Computed values

## gas-phase reaction Zr(OMe)3(OtBu) → Zr(OMe)3 + OtBu
r²SCAN-D4//PBE0-D3(BJ) results
remark: not checked against measurements
BDE at 298 K: 454.7 kJ mol⁻¹

## gas-phase reaction WCl(NH2)5 → W(NH2)5 + Cl
CCSD(T)//PBE0-D3(BJ) results
BDE at 298 K: 266.7 kJ mol⁻¹

## gas-phase reaction Hf(NMe2)3(OSiMe3) → Hf(NMe2)3 + OSiMe3
PBE0-D3(BJ) results
remark: not checked against measurements
BDE at 298 K: 566.6 kJ mol⁻¹
reaction entropy at 298 K and 1 bar: 178 J/(mol K)

## gas-phase reaction TaCl2(OH)3 → TaCl2(OH)2 + OH
r²SCAN-D4//PBE0-D3(BJ) results
remark: not checked against measurements
BDE at 298 K: 452.7 kJ mol⁻¹

## gas-phase reaction Si(NMe2)3(OH) → Si(NMe2)2(OH) + NMe2
PBE0-D3(BJ) results
remark: not checked against measurements
BDE at 298 K: 393.5 kJ mol⁻¹
reaction entropy at 298 K and 1 bar: 203 J/(mol K)

## gas-phase reaction AlMe2(NH2) → AlMe(NH2) + Me
ωB97M-V//PBE0-D3(BJ) results
remark: not checked against measurements
BDE at 298 K: 362.4 kJ mol⁻¹
Gibbs free energy of reaction at 298 K and 1 bar: 315 kJ mol⁻¹
Gibbs free energy of reaction at 500 K and 1 bar: 281 kJ mol⁻¹
Gibbs free energy of reaction at 700 K and 1 bar: 248 kJ mol⁻¹

## the gas-phase reaction BH3(SMe2) → BH3 + Me2S
ωB97M(2)//PBE0-D3(BJ) results
remark: this method missed its lab check
BDE at 298 K: 108.0 kJ mol⁻¹

## gas-phase reaction PtI2 → PtI + I
CCSD(T)//PBE0-D3(BJ) results
remark: not checked against measurements; spin-orbit coupling is treated only roughly; a large T1 diagnostic; the program warned about an electronic state
BDE at 298 K: 221.3 kJ mol⁻¹

## gas-phase reaction SbH2(OiPr) → SbH2 + OiPr
ωB97M-V//PBE0-D3(BJ) results
remark: not checked against measurements
BDE at 298 K: 269.2 kJ mol⁻¹
Gibbs free energy of reaction at 298 K and 1 bar: 220 kJ mol⁻¹
Gibbs free energy of reaction at 500 K and 1 bar: 186 kJ mol⁻¹
Gibbs free energy of reaction at 700 K and 1 bar: 152 kJ mol⁻¹

## gas-phase reaction Cd(NEt2)2 → Cd(NEt2) + NEt2
ωB97M-V//PBE0-D3(BJ) results
remark: not checked against measurements
BDE at 298 K: 239.9 kJ mol⁻¹
Gibbs free energy of reaction at 298 K and 1 bar: 183 kJ mol⁻¹
Gibbs free energy of reaction at 500 K and 1 bar: 142 kJ mol⁻¹
Gibbs free energy of reaction at 700 K and 1 bar: 101 kJ mol⁻¹

## gas-phase reaction Hf(CF3)(OMe)3 → Hf(OMe)3 + CF3
PBE0-D3(BJ) results
remark: not checked against measurements
BDE at 298 K: 313.6 kJ mol⁻¹
reaction entropy at 298 K and 1 bar: 210 J/(mol K)

## gas-phase reaction Co(CO)4 → Co(CO)3 + CO
r²SCAN-D4//PBE0-D3(BJ) results
remark: this method missed its lab check
BDE at 298 K: 154.0 kJ mol⁻¹